Relaxed structures from a DFT study of an O vacancy near the interface of amorphous SiO2 on monolayer MoS2

They can include metastable forms and reference structures, such as a clean host or a free molecule. Learned potentials proposed many of the starting structures, and made any amorphous part.

A periodic cell (H8Mo16O85S32Si41, charge +2), relaxed in r2SCAN+rVV10:
182
Lattice="12.6898 0 0 0 10.9897 0 0 0 22.2049" pbc="T T T"
S 10.452 0.048 1.496
S 0.941 0.051 1.506
S 4.109 0.056 1.506
S 7.275 0.057 1.508
S 2.525 2.809 1.5
S 5.698 2.805 1.51
S 8.867 2.798 1.505
S 12.042 2.802 1.494
S 7.278 5.544 1.514
S 10.452 5.549 1.503
S 0.944 5.558 1.499
S 4.112 5.554 1.512
S 2.536 8.296 1.525
S 5.693 8.3 1.507
S 8.867 8.3 1.505
S 12.036 8.29 1.512
Mo 0.936 1.891 3.049
Mo 10.456 1.881 3.049
Mo 12.042 4.639 3.044
Mo 7.285 7.383 3.05
Mo 4.107 1.892 3.052
Mo 7.284 1.886 3.059
Mo 2.522 4.636 3.054
Mo 5.692 4.632 3.063
Mo 8.87 4.629 3.056
Mo 0.936 7.385 3.055
Mo 4.114 7.384 3.068
Mo 10.446 7.378 3.054
Mo 2.527 10.131 3.063
Mo 5.69 10.132 3.061
Mo 8.861 10.126 3.052
Mo 12.038 10.125 3.051
S 10.449 0.046 4.582
S 0.932 0.061 4.603
S 4.109 0.069 4.601
S 7.282 0.055 4.609
S 2.521 2.805 4.604
S 5.695 2.8 4.609
S 8.879 2.796 4.607
S 12.043 2.811 4.577
S 0.934 5.55 4.602
S 4.108 5.546 4.614
S 7.286 5.549 4.606
S 10.457 5.545 4.601
S 2.523 8.3 4.614
S 5.707 8.3 4.604
S 8.864 8.295 4.6
S 12.036 8.295 4.606
O 11.135 1.454 7.026
O 4.491 9.567 7.229
H 10.718 0.687 7.434
H 4.171 8.669 7.351
O 10.96 4.03 7.647
O 9.556 9.084 7.65
H 10.13 8.3 7.711
O 0.62 2.77 7.904
O 11.099 6.707 7.936
O 7.07 9.793 7.905
Si 11.676 2.624 8.022
H 11.996 7.027 8.076
Si 5.54 10.053 8.389
O 5.249 0.626 8.664
Si 10.802 5.275 8.698
Si 8.3 9.06 8.685
O 3.061 2.089 8.87
O 7.942 7.544 9.112
Si 1.506 2.291 9.207
O 9.275 5.301 9.207
O 5.467 3.113 9.429
Si 4.538 1.804 9.512
O 6.572 5.379 9.514
O 11.325 2.22 9.561
O 0.831 0.862 9.664
O 5.357 9.147 9.701
O 11.95 5.059 9.804
Si 7.983 6.1 9.814
O 8.605 9.88 10.035
Si 5.493 4.47 10.311
O 4.01 5.099 10.266
O 11.075 10.72 10.322
Si 12.057 1.014 10.385
O 1.255 3.381 10.394
O 1.598 5.978 10.464
Si 0.538 4.791 10.758
O 3.588 7.6 10.776
Si 4.465 8.902 11.02
Si 9.584 10.707 10.993
O 9.047 1.254 11.102
O 4.428 1.51 11.095
Si 3.08 6.121 11.094
O 3.437 10.13 11.223
O 8.089 6.075 11.425
O 12.37 1.382 11.925
O 5.804 4.323 11.901
O 10.535 5.96 12
Si 3.707 0.477 12.105
O 9.103 3.669 12.196
O 0.132 4.917 12.332
O 5.474 8.777 12.279
Si 8.566 2.149 12.373
Si 9.115 5.289 12.392
O 6.946 2.133 12.451
O 0.77 10.009 12.465
O 9.611 10.071 12.487
O 2.311 1.141 12.556
O 3.065 5.85 12.696
O 12.528 7.56 12.703
Si 0.805 0.615 12.805
Si 11.86 6.105 12.914
Si 6.028 3.284 13.121
O 4.669 0.034 13.332
Si 0.687 8.716 13.436
Si 5.726 9.8 13.523
O 7.228 10.363 13.547
O 9.055 1.327 13.698
O 2.178 8.123 13.727
O 4.655 2.741 13.802
Si 8.794 10.703 13.76
O 8.854 5.621 13.942
Si 2.715 6.626 14.081
O 0.425 0.851 14.343
O 6.865 3.929 14.364
O 11.391 6.023 14.463
O 0.019 9.255 14.829
O 1.527 5.883 14.925
O 5.472 9.005 14.893
O 4.077 6.73 14.968
Si 9.893 6.077 15.09
O 9.315 10.104 15.147
Si 4.083 2.825 15.328
O 2.783 3.746 15.319
Si 0.278 10.715 15.494
O 9.319 7.507 15.577
Si 4.767 7.907 15.838
O 3.662 1.38 15.92
Si 6.777 3.755 15.977
Si 1.66 4.667 16.001
O 5.21 3.487 16.299
O 9.928 5.047 16.338
Si 9.194 8.956 16.269
O 1.656 10.675 16.327
O 11.794 0.242 16.437
O 0.365 3.726 16.359
O 7.641 2.464 16.483
O 3.615 8.652 16.702
O 7.373 5.023 16.809
O 5.895 7.393 16.907
Si 2.628 0.778 17.007
O 7.79 9.179 17.086
O 10.456 9.058 17.259
O 2.156 5.286 17.427
O 9.823 1.443 17.544
Si 8.843 5.041 17.537
O 1.759 1.947 17.725
Si 0.349 2.81 17.743
Si 11.358 1.031 17.778
Si 8.472 2.242 17.866
Si 6.617 8.428 17.949
O 3.448 10.95 18.136
Si 3.758 9.359 18.15
O 8.925 3.703 18.446
O 9.193 6.312 18.456
O 5.352 9.282 18.561
H 6.949 0.843 18.73
O 12.613 8.598 18.731
Si 11.129 9.264 18.702
O 7.579 1.515 19.004
O 0.521 3.903 18.962
Si 1.69 5.062 18.973
O 11.351 10.871 18.976
O 2.654 8.637 19.106
O 7.39 7.902 19.281
H 3.455 3.868 19.607
O 1.165 6.455 19.602
Si 8.9 7.391 19.623
Si 1.204 8.067 19.585
O 10.063 8.534 19.724
O 2.936 4.614 19.918
H 8.38 5.864 21.12
O 8.896 6.675 21.09
O 0.995 8.556 21.138
H 1.054 9.51 21.248

A periodic cell (H8Mo16O85S32Si41, charge +1, net moment 1 μB), relaxed in r2SCAN+rVV10:
182
Lattice="12.6898 0 0 0 10.9897 0 0 0 22.2049" pbc="T T T"
S 0.739 0.042 1.529
S 3.912 0.044 1.522
S 7.087 0.042 1.524
S 10.261 0.037 1.525
S 2.328 2.793 1.521
S 5.506 2.786 1.521
S 8.68 2.784 1.524
S 11.848 2.79 1.521
S 0.744 5.542 1.526
S 3.914 5.531 1.52
S 7.091 5.528 1.528
S 10.27 5.533 1.533
S 2.33 8.289 1.545
S 5.505 8.286 1.521
S 8.681 8.292 1.528
S 11.838 8.281 1.538
Mo 0.747 1.875 3.079
Mo 3.917 1.876 3.075
Mo 7.091 1.873 3.08
Mo 10.263 1.87 3.081
Mo 2.33 4.621 3.082
Mo 5.501 4.615 3.077
Mo 8.682 4.613 3.081
Mo 11.851 4.623 3.08
Mo 0.74 7.367 3.089
Mo 3.921 7.363 3.076
Mo 7.096 7.367 3.073
Mo 10.257 7.364 3.089
Mo 2.33 10.126 3.088
Mo 5.5 10.12 3.079
Mo 8.67 10.113 3.082
Mo 11.845 10.115 3.089
S 0.742 0.049 4.646
S 7.084 0.044 4.64
S 10.249 0.035 4.63
S 3.916 0.055 4.636
S 2.333 2.789 4.637
S 5.503 2.788 4.637
S 8.679 2.784 4.642
S 11.853 2.798 4.621
S 0.743 5.535 4.646
S 3.919 5.534 4.635
S 7.091 5.532 4.632
S 10.259 5.529 4.64
S 2.335 8.286 4.639
S 5.509 8.277 4.621
S 8.667 8.28 4.641
S 11.843 8.282 4.649
H 4.768 8.738 6.915
O 11.124 1.391 7.14
H 11.807 6.704 7.218
O 4.553 9.529 7.42
H 10.86 0.542 7.507
O 10.985 3.983 7.687
H 10.218 8.287 7.693
O 9.691 9.106 7.722
O 11.037 6.656 7.796
O 0.652 2.747 7.907
Si 11.71 2.584 8.05
O 7.171 9.793 7.953
Si 5.657 10.105 8.445
O 5.324 0.687 8.634
Si 10.841 5.278 8.655
Si 8.424 9.1 8.721
O 3.136 2.179 8.828
Si 1.585 2.364 9.19
O 9.356 5.331 9.281
O 8.07 7.615 9.26
O 5.551 3.149 9.428
Si 4.598 1.852 9.467
O 6.65 5.456 9.526
O 11.434 2.274 9.638
O 0.975 0.952 9.783
O 11.995 5.153 9.781
Si 8.074 6.136 9.87
O 5.574 9.403 9.903
O 8.74 9.992 10.032
O 4.073 5.127 10.242
O 1.351 3.501 10.344
Si 5.564 4.521 10.269
O 1.662 6.099 10.367
O 11.255 10.77 10.404
Si 12.19 1.102 10.465
O 3.734 7.664 10.572
Si 0.614 4.904 10.679
Si 3.153 6.229 10.962
Si 4.53 8.96 11.029
Si 9.744 10.747 11.002
O 4.429 1.529 11.05
O 9.233 1.296 11.185
O 3.438 10.127 11.295
O 8.152 6.037 11.495
O 5.901 4.354 11.855
O 12.46 1.503 12.019
Si 3.759 0.507 12.1
O 10.606 5.97 12.083
O 0.266 5.025 12.279
O 7.048 2.125 12.413
Si 8.672 2.138 12.445
O 9.212 3.666 12.379
O 5.395 8.702 12.388
Si 9.189 5.298 12.473
O 9.739 10.05 12.479
O 3.111 6.048 12.583
O 0.71 10.108 12.569
O 2.391 1.153 12.665
Si 0.861 0.705 12.903
O 12.523 7.618 12.882
Si 6.107 3.285 13.033
Si 11.953 6.105 12.959
O 4.799 0.091 13.284
Si 0.692 8.812 13.527
Si 5.766 9.802 13.522
O 7.309 10.258 13.47
O 4.703 2.771 13.66
O 2.225 8.298 13.724
Si 8.855 10.616 13.716
O 9.082 1.244 13.77
O 8.932 5.691 14.028
Si 2.802 6.797 13.974
O 6.924 3.89 14.318
O 0.5 0.941 14.464
O 11.519 5.848 14.512
O 4.187 6.845 14.821
O 1.662 6.068 14.893
O 5.546 9.133 14.971
O 0.062 9.348 14.957
O 9.367 9.891 15.079
Si 4.087 2.85 15.157
O 2.867 3.875 15.156
Si 10.044 5.896 15.177
Si 0.361 10.808 15.608
O 3.587 1.4 15.654
Si 4.836 7.941 15.799
Si 6.78 3.586 15.901
O 9.645 7.318 15.88
Si 1.944 4.899 15.98
O 5.205 3.404 16.202
Si 9.232 8.806 16.242
O 7.526 2.184 16.314
O 10.008 4.772 16.335
O 0.662 4.065 16.542
O 1.709 10.714 16.475
O 11.887 0.384 16.595
O 3.687 8.62 16.72
O 7.451 4.737 16.829
O 5.953 7.304 16.807
Si 2.784 0.843 16.935
O 7.88 9.011 17.085
O 2.679 5.52 17.299
O 10.497 9.272 17.286
O 9.423 0.74 17.489
Si 8.922 4.614 17.529
Si 10.773 10.956 17.634
Si 8.243 1.831 17.727
O 2.013 2.044 17.685
O 3.822 0.067 17.908
Si 0.817 3.141 17.901
Si 6.676 8.25 17.918
Si 3.918 9.445 18.097
O 9.013 3.166 18.244
O 5.48 9.175 18.541
H 6.306 1.077 18.62
O 9.221 5.751 18.609
O 0.022 8.328 18.62
O 7.233 1.232 18.822
Si 2.431 5.319 18.901
Si 11.227 8.871 18.851
O 1.346 4.116 19.095
O 2.717 9.003 19.087
O 11.247 10.494 19.127
O 7.442 7.551 19.151
O 3.872 5 19.557
O 1.771 6.628 19.573
Si 8.86 6.929 19.638
O 10.125 7.985 19.564
Si 1.396 8.184 19.556
H 3.933 4.936 20.514
O 0.839 8.753 20.952
O 8.803 6.463 21.16
H 8.009 6.09 21.561
H 1.401 8.752 21.74

A periodic cell (H8Mo16O85S32Si41, charge +1, net moment 1 μB), relaxed in r2SCAN+rVV10:
182
Lattice="12.6898 0 0 0 10.9897 0 0 0 22.2049" pbc="T T T"
S 3.866 0.064 1.547
S 7.039 0.063 1.545
S 10.216 0.058 1.546
S 2.284 2.815 1.546
S 5.458 2.808 1.544
S 8.633 2.805 1.545
S 11.804 2.811 1.544
S 7.045 5.549 1.548
S 3.867 5.553 1.547
S 5.457 8.305 1.545
S 8.635 8.311 1.548
S 0.695 0.062 1.552
S 0.701 5.562 1.551
S 10.226 5.553 1.555
S 2.285 8.308 1.572
S 11.794 8.302 1.559
Mo 0.702 1.896 3.103
Mo 3.872 1.897 3.1
Mo 7.045 1.894 3.103
Mo 10.217 1.891 3.103
Mo 2.286 4.642 3.109
Mo 5.455 4.637 3.101
Mo 8.636 4.634 3.102
Mo 11.806 4.644 3.103
Mo 0.694 7.387 3.114
Mo 3.875 7.381 3.104
Mo 7.05 7.387 3.094
Mo 10.211 7.386 3.109
Mo 2.284 10.146 3.113
Mo 5.454 10.141 3.103
Mo 8.624 10.134 3.102
Mo 11.8 10.136 3.111
S 11.807 2.818 4.642
S 5.466 8.296 4.643
S 0.695 0.069 4.669
S 3.871 0.074 4.661
S 7.039 0.064 4.661
S 10.202 0.056 4.65
S 2.288 2.808 4.662
S 5.458 2.809 4.66
S 8.634 2.805 4.663
S 0.696 5.556 4.671
S 3.875 5.553 4.664
S 7.046 5.554 4.653
S 10.213 5.551 4.661
S 2.289 8.306 4.665
S 8.621 8.301 4.66
S 11.796 8.303 4.67
H 4.787 8.753 6.905
O 11.132 1.386 7.154
H 11.801 6.69 7.184
H 10.883 0.53 7.519
O 4.558 9.51 7.453
O 10.997 3.98 7.692
H 10.23 8.281 7.683
O 9.705 9.101 7.717
O 11.05 6.654 7.787
O 0.664 2.744 7.911
O 7.183 9.791 7.953
Si 11.722 2.582 8.056
Si 5.672 10.106 8.454
O 5.337 0.689 8.629
Si 10.856 5.28 8.652
Si 8.439 9.098 8.715
O 3.151 2.185 8.828
Si 1.601 2.369 9.191
O 9.373 5.334 9.284
O 8.08 7.615 9.26
O 5.57 3.142 9.436
Si 4.611 1.849 9.466
O 6.666 5.453 9.525
O 11.451 2.279 9.647
O 0.994 0.959 9.793
O 12.011 5.163 9.778
Si 8.088 6.136 9.868
O 5.603 9.429 9.925
O 8.761 9.992 10.024
O 4.088 5.12 10.241
O 1.368 3.51 10.342
Si 5.582 4.519 10.27
O 1.681 6.108 10.36
O 11.275 10.773 10.41
Si 12.207 1.107 10.472
O 3.77 7.661 10.552
Si 0.632 4.915 10.672
Si 3.175 6.235 10.949
O 4.435 1.518 11.048
Si 4.55 8.96 11.032
Si 9.761 10.745 10.998
O 9.247 1.293 11.183
O 3.445 10.114 11.306
O 8.165 6.037 11.494
O 5.918 4.355 11.858
O 12.474 1.51 12.027
Si 3.769 0.498 12.101
O 10.619 5.965 12.084
O 0.285 5.036 12.274
O 7.061 2.121 12.412
Si 8.686 2.133 12.442
O 9.222 3.663 12.378
O 5.405 8.692 12.397
Si 9.201 5.294 12.47
O 9.747 10.045 12.475
O 3.133 6.064 12.571
O 0.713 10.111 12.579
O 2.405 1.147 12.674
Si 0.872 0.708 12.912
O 12.523 7.622 12.894
Si 6.122 3.281 13.031
Si 11.965 6.104 12.96
O 4.816 0.088 13.283
Si 0.694 8.816 13.537
Si 5.777 9.795 13.528
O 7.321 10.246 13.486
O 4.717 2.766 13.654
O 2.228 8.301 13.73
Si 8.869 10.61 13.715
O 9.095 1.238 13.767
O 8.939 5.686 14.025
Si 2.806 6.799 13.963
O 6.933 3.879 14.324
O 0.509 0.945 14.473
O 11.527 5.836 14.512
O 4.182 6.843 14.828
O 1.657 6.054 14.858
O 5.544 9.131 14.979
O 0.067 9.353 14.967
Si 4.094 2.839 15.147
O 2.883 3.872 15.145
O 9.392 9.886 15.075
Si 10.052 5.887 15.173
O 3.582 1.389 15.632
Si 0.358 10.815 15.618
Si 4.835 7.937 15.804
Si 6.791 3.56 15.904
O 9.656 7.31 15.877
Si 1.941 4.893 15.952
O 5.214 3.376 16.206
Si 9.25 8.8 16.236
O 7.553 2.164 16.308
O 10.007 4.766 16.333
O 0.667 4.05 16.52
O 1.7 10.724 16.497
O 11.874 0.39 16.596
O 3.692 8.614 16.735
O 7.448 4.709 16.847
O 5.954 7.298 16.812
Si 2.795 0.845 16.928
O 7.891 9.008 17.069
O 2.667 5.532 17.264
O 10.513 9.258 17.287
O 9.401 0.7 17.507
Si 8.93 4.603 17.532
Si 10.771 10.942 17.64
Si 8.253 1.828 17.735
O 2.054 2.063 17.681
O 3.842 0.075 17.891
Si 0.839 3.145 17.89
Si 6.691 8.249 17.908
Si 3.933 9.456 18.099
O 9.041 3.153 18.242
O 5.51 9.203 18.523
H 6.475 0.764 18.648
O 9.22 5.739 18.614
O 0.048 8.327 18.628
O 7.204 1.355 18.857
Si 2.457 5.333 18.877
Si 11.249 8.859 18.854
O 1.374 4.128 19.072
O 7.457 7.557 19.142
O 2.737 9.035 19.102
O 11.257 10.483 19.129
H 4.404 4.322 19.326
O 3.872 5.07 19.606
O 1.834 6.646 19.558
Si 8.869 6.925 19.64
O 10.145 7.968 19.559
Si 1.427 8.191 19.564
O 0.86 8.736 20.963
O 8.797 6.466 21.162
H 7.991 6.134 21.575
H 1.407 8.711 21.763

A periodic cell (H8Mo16O85S32Si41, charge +1, net moment 1 μB), relaxed in r2SCAN+rVV10:
182
Lattice="12.6898 0 0 0 10.9897 0 0 0 22.2049" pbc="T T T"
S 0.951 0.059 1.541
S 4.114 0.066 1.542
S 7.281 0.063 1.537
S 10.464 0.053 1.527
S 2.533 2.819 1.537
S 5.705 2.813 1.54
S 8.876 2.804 1.533
S 12.054 2.809 1.527
S 7.285 5.548 1.544
S 0.953 5.566 1.538
S 4.12 5.561 1.548
S 10.464 5.555 1.534
S 5.702 8.306 1.542
S 8.877 8.306 1.535
S 12.044 8.297 1.549
S 2.548 8.307 1.579
Mo 0.947 1.896 3.087
Mo 4.118 1.901 3.09
Mo 7.292 1.894 3.09
Mo 10.465 1.887 3.081
Mo 2.532 4.645 3.097
Mo 5.703 4.639 3.1
Mo 8.88 4.634 3.088
Mo 12.051 4.645 3.081
Mo 0.941 7.388 3.102
Mo 4.129 7.386 3.109
Mo 7.295 7.388 3.084
Mo 10.457 7.384 3.091
Mo 2.534 10.149 3.108
Mo 5.7 10.14 3.097
Mo 8.87 10.131 3.082
Mo 12.05 10.132 3.089
S 10.452 0.05 4.615
S 4.121 0.081 4.647
S 7.292 0.063 4.644
S 2.531 2.811 4.647
S 5.707 2.807 4.649
S 8.885 2.802 4.641
S 12.05 2.817 4.617
S 0.94 5.554 4.65
S 7.298 5.555 4.643
S 10.462 5.551 4.637
S 5.722 8.305 4.645
S 8.871 8.301 4.639
S 0.938 0.071 4.65
S 4.12 5.552 4.659
S 2.534 8.308 4.657
S 12.041 8.303 4.651
O 11.138 1.406 7.057
H 4.377 8.605 7.233
O 4.479 9.556 7.324
H 10.701 0.642 7.449
O 10.947 3.998 7.651
H 10.148 8.329 7.724
O 9.594 9.129 7.719
H 11.982 6.919 7.776
O 0.611 2.758 7.906
O 11.055 6.683 7.888
Si 11.668 2.596 8.02
O 7.082 9.794 7.952
Si 5.554 10.048 8.441
O 5.245 0.619 8.703
Si 10.802 5.262 8.673
Si 8.32 9.069 8.722
O 3.06 2.093 8.863
O 7.966 7.547 9.13
Si 1.504 2.29 9.198
O 9.289 5.296 9.222
O 5.466 3.108 9.431
Si 4.526 1.808 9.521
O 6.59 5.376 9.495
O 11.328 2.216 9.572
O 0.84 0.862 9.68
O 11.961 5.067 9.775
Si 7.997 6.097 9.813
O 5.42 9.185 9.793
O 8.606 9.873 10.09
O 4.023 5.125 10.219
Si 5.498 4.481 10.284
Si 12.063 1.015 10.391
O 1.267 3.389 10.383
O 1.607 5.989 10.436
O 11.089 10.712 10.359
Si 0.547 4.802 10.727
O 3.593 7.621 10.767
Si 9.598 10.704 11.026
O 9.073 1.256 11.122
O 4.386 1.54 11.11
Si 3.09 6.134 11.057
Si 4.467 8.916 11.059
O 3.435 10.143 11.26
O 8.084 6.062 11.429
O 12.375 1.404 11.928
O 5.793 4.345 11.877
O 10.539 5.971 11.98
Si 3.697 0.498 12.132
O 9.129 3.674 12.213
O 0.14 4.931 12.303
O 6.957 2.157 12.421
Si 8.579 2.159 12.379
Si 9.128 5.295 12.391
O 5.431 8.761 12.353
O 0.774 10.022 12.462
O 9.615 10.083 12.529
O 2.304 1.143 12.626
O 3.083 5.836 12.656
O 12.538 7.574 12.655
Si 0.786 0.624 12.822
Si 11.871 6.121 12.881
Si 6.044 3.311 13.093
O 4.68 0.064 13.347
Si 0.704 8.71 13.407
Si 5.706 9.811 13.567
O 7.22 10.35 13.582
O 9.031 1.34 13.719
O 2.192 8.106 13.683
O 4.691 2.75 13.79
Si 8.783 10.716 13.789
O 8.883 5.64 13.941
Si 2.732 6.61 14.039
O 0.327 0.836 14.343
O 6.886 3.974 14.323
O 11.418 6.06 14.437
O 0.054 9.218 14.818
O 1.553 5.857 14.886
O 4.096 6.724 14.922
O 5.421 9.051 14.952
Si 9.926 6.11 15.08
O 9.306 10.136 15.185
Si 4.129 2.845 15.317
O 2.78 3.691 15.263
Si 0.333 10.676 15.481
O 9.34 7.536 15.56
Si 4.746 7.886 15.841
Si 6.806 3.805 15.938
O 3.793 1.402 15.957
Si 1.68 4.633 15.956
O 1.796 10.672 16.152
O 5.232 3.583 16.261
O 0.376 3.709 16.322
O 9.986 5.086 16.331
Si 9.182 8.966 16.287
O 7.642 2.489 16.421
O 11.934 0.125 16.548
O 3.574 8.558 16.734
O 7.433 5.051 16.778
O 5.889 7.357 16.884
Si 2.693 0.757 16.953
O 7.76 9.161 17.08
O 9.891 1.482 17.343
O 10.417 9.067 17.299
O 2.215 5.229 17.372
Si 8.895 5.048 17.525
O 1.77 1.896 17.644
Si 0.378 2.782 17.704
Si 11.376 1.025 17.768
Si 8.532 2.232 17.761
Si 6.599 8.385 17.941
O 3.447 10.902 18.102
Si 3.735 9.309 18.161
O 8.972 3.678 18.383
O 9.227 6.299 18.474
H 7.103 0.74 18.633
O 5.332 9.228 18.556
O 12.568 8.688 18.783
Si 11.07 9.308 18.751
O 7.701 1.441 18.899
O 0.579 3.866 18.92
Si 1.699 5.071 18.912
O 11.218 10.927 19.006
O 2.635 8.625 19.138
O 7.371 7.842 19.259
O 1.087 6.47 19.417
Si 8.886 7.368 19.643
Si 1.157 8.078 19.577
H 3.436 3.939 19.736
O 10.018 8.54 19.752
O 2.926 4.732 19.918
O 8.871 6.675 21.108
O 0.932 8.52 21.122
H 8.226 5.975 21.24
H 1.72 8.503 21.677

A periodic cell (H8Mo16O85S32Si41, charge +2), relaxed in r2SCAN+rVV10:
182
Lattice="12.6898 0 0 0 10.9897 0 0 0 22.2049" pbc="T T T"
S 0.762 0.073 1.487
S 3.937 0.076 1.483
S 7.11 0.073 1.483
S 10.285 0.068 1.485
S 2.351 2.822 1.484
S 5.529 2.814 1.482
S 8.703 2.815 1.486
S 11.87 2.82 1.486
S 0.765 5.564 1.492
S 3.933 5.562 1.476
S 7.115 5.558 1.491
S 10.298 5.558 1.499
S 2.351 8.324 1.506
S 5.529 8.317 1.48
S 8.704 8.32 1.485
S 11.867 8.312 1.49
Mo 0.769 1.904 3.041
Mo 3.941 1.906 3.037
Mo 7.115 1.903 3.042
Mo 10.286 1.9 3.043
Mo 2.353 4.65 3.045
Mo 5.523 4.646 3.034
Mo 8.706 4.643 3.044
Mo 11.875 4.651 3.047
Mo 0.763 7.395 3.048
Mo 3.944 7.393 3.034
Mo 7.119 7.398 3.033
Mo 10.282 7.394 3.044
Mo 8.694 10.142 3.039
Mo 11.87 10.145 3.046
Mo 2.353 10.158 3.046
Mo 5.523 10.15 3.039
S 0.764 0.077 4.605
S 3.94 0.082 4.598
S 7.108 0.072 4.599
S 10.273 0.062 4.589
S 2.356 2.817 4.599
S 5.526 2.82 4.597
S 8.702 2.813 4.604
S 11.876 2.824 4.588
S 0.768 5.566 4.61
S 3.943 5.565 4.594
S 7.112 5.563 4.591
S 10.283 5.563 4.603
S 2.358 8.317 4.596
S 5.531 8.308 4.582
S 8.692 8.31 4.598
S 11.866 8.311 4.605
H 4.824 8.737 6.909
O 11.161 1.391 7.118
H 11.806 6.677 7.219
H 10.865 0.543 7.464
O 4.58 9.493 7.453
O 11 3.972 7.714
H 10.235 8.277 7.715
O 9.706 9.094 7.745
O 11.056 6.644 7.823
O 0.667 2.745 7.934
O 7.191 9.794 7.994
Si 11.726 2.569 8.057
Si 5.673 10.099 8.47
O 5.327 0.681 8.636
Si 10.849 5.267 8.677
O 3.148 2.191 8.85
Si 8.447 9.098 8.751
Si 1.598 2.365 9.215
O 9.359 5.322 9.298
O 8.082 7.617 9.3
Si 4.606 1.84 9.477
O 5.559 3.137 9.454
O 6.644 5.462 9.536
O 11.442 2.231 9.639
O 1.005 0.95 9.82
O 11.989 5.142 9.824
Si 8.077 6.128 9.881
O 5.584 9.433 9.95
O 8.775 9.992 10.061
Si 5.571 4.516 10.28
O 4.07 5.104 10.298
O 1.357 3.498 10.378
O 1.662 6.099 10.418
Si 12.211 1.084 10.483
O 11.306 10.729 10.46
O 3.759 7.649 10.574
Si 0.615 4.897 10.708
Si 3.161 6.231 10.985
Si 9.788 10.722 11.037
O 4.428 1.49 11.057
Si 4.536 8.951 11.052
O 9.327 1.286 11.229
O 3.419 10.093 11.338
O 8.15 6.007 11.507
O 5.926 4.344 11.865
O 12.473 1.512 12.04
Si 3.755 0.483 12.115
O 10.604 5.991 12.105
O 0.271 5.027 12.32
O 7.114 2.109 12.378
O 9.259 3.663 12.438
O 5.378 8.674 12.429
Si 8.736 2.126 12.47
Si 9.194 5.297 12.492
O 9.74 10.026 12.52
O 3.12 6.102 12.625
O 0.702 10.115 12.626
O 2.402 1.142 12.716
Si 0.862 0.717 12.935
Si 6.168 3.25 13.002
Si 11.945 6.105 12.981
O 12.525 7.617 12.951
O 4.786 0.066 13.312
O 7.298 10.232 13.515
O 4.774 2.668 13.602
Si 0.663 8.832 13.59
Si 5.755 9.783 13.553
Si 8.847 10.595 13.747
O 9.082 1.224 13.812
O 2.199 8.326 13.837
O 8.926 5.722 14.041
Si 2.816 6.844 14.009
O 6.941 3.858 14.313
O 0.49 0.967 14.5
O 11.52 5.813 14.539
O 2.749 3.717 14.785
O 1.667 6.06 14.932
O 4.152 6.846 14.927
Si 4.076 2.824 15.034
O 5.506 9.14 15.019
O 0.019 9.378 15.013
O 9.348 9.869 15.117
Si 10.036 5.894 15.193
Si 0.34 10.839 15.646
O 3.595 1.446 15.719
Si 1.828 4.664 15.652
Si 6.685 3.651 15.896
O 9.686 7.318 15.92
Si 4.821 7.965 15.874
O 5.068 3.589 16.072
O 0.572 3.822 16.323
O 9.955 4.756 16.338
Si 9.232 8.793 16.287
O 7.291 2.226 16.426
O 1.717 10.72 16.479
O 11.923 0.425 16.692
O 7.38 4.799 16.809
O 3.67 8.616 16.825
O 5.929 7.324 16.884
Si 2.808 0.806 16.958
O 2.596 4.676 17.235
O 7.893 8.974 17.159
O 9.388 0.86 17.263
O 10.486 9.325 17.331
Si 8.848 4.661 17.521
Si 10.682 0.045 17.601
Si 8.184 1.851 17.727
Si 1.363 3.413 17.687
O 1.981 1.972 17.786
O 3.818 0.072 17.962
Si 6.666 8.261 17.999
Si 3.919 9.457 18.192
O 8.892 3.218 18.255
O 1.588 6.809 18.398
O 9.181 5.826 18.563
O 5.47 9.184 18.628
Si 2.236 5.406 18.76
O 7.405 1.015 18.854
O 12.635 8.682 18.98
Si 11.084 9.047 18.981
O 1.117 4.21 19.063
O 7.381 7.548 19.25
O 2.692 9.068 19.196
O 10.974 10.676 19.169
H 6.636 1.348 19.32
Si 1.415 8.091 19.401
O 10.038 8.054 19.619
O 3.551 5.372 19.652
Si 8.82 6.933 19.677
H 3.534 5.472 20.612
O 1.364 7.46 20.869
O 8.828 6.354 21.153
H 8.04 6.08 21.641
H 1.701 7.887 21.678
